Simulation summary

* tetragonal MoOF2 (I4/m): r2SCAN+U cell volume per atom 15.1 Å3/atom